Compound; System; Method; Remark; Result
am-Ga2O3; "O atom (bonded to 3 Ga; 3.03 Å from the defect) at an O vacancy holding two H (charge +2; as one H on metal and a hydroxyl; the missing O was bonded to 3 Ga; nearest metals Ga at 1.8 Å, Ga at 1.8 Å, Ga at 2.3 Å, Ga at 2.9 Å and Ga at 3.3 Å)"; r2SCAN; "not checked against measurements; a learned potential made the glass; without the cell's charged background, about 0.2 eV higher per unit of positive charge; with the core hole its sign may differ"; "O 1s BE shift (initial state only) vs. mean O BE of the defect-free film -0.31 eV; initial-state O 1s core-level binding energy shift relative to the same atom in the defect-free structure 0.18 eV"
bare CoSi2(111), ending in a Si-Co-Si trilayer; ordered monolayer of the thiol C12H26S (R-SH → RS* + ½ H2, R = dodecyl), 3.28 molecules per nm², 2 per cell; optB88-vdW on rev-vdW-DF2 geometries; "this kind of calculation missed its lab check; such changes were mostly too negative; noisy by about 0.05 eV"; WF shift vs. uncoated substrate -1.52 eV